Calculated properties

thermal ALD of W on W(110) from WCl5, then AlH3(N(CH3)3), doses: 10 Pa for 2 s then 100 Pa for 10 s, with 5 s purges | a mean-field microkinetic model on rev-vdW-DF2 (worse than guessing on published processes) (remark: this model missed its lab check; saturation is unsure, as dense layers rebuild the surface; by-products leave only because the model's crowding weakens their binding; the cycles deposit an excess of the co-reactant's metal, off the film's composition, with solid C favoured; the co-reactant alone keeps depositing its own metal) | net W growth per cycle (300 °C) 12 atoms/nm² | net W growth per cycle (400 °C) 14 atoms/nm²